First-principles data

Calculations on a surface O atom (bonded to H and 2 La, and to Al of the adsorbate; donating an H bond to O; 0.2 Å above the adsorbate-free surface's top heavy atom) beside the adsorbed product of the step O-H* + AlEt3 → O-AlEt2* + C2H6 on hydroxylated h-La₂O₃(0001) with 10.0 OH nm⁻² (at a coverage of 0.83/nm²) with r2SCAN+rVV10 (remark: one of several forms of this termination; the surface is metastable, as it has a lower form; the product may have lower forms) yield a d(O–H) of 0.98 Å, a smallest bonded O–La distance of 2.61 Å, a longest O–La bond length of 2.79 Å, an oxygen–aluminum bond distance to the adsorbate of 1.82 Å and a H···A contact length of the donated hydrogen bond (A = O) of 1.90 Å.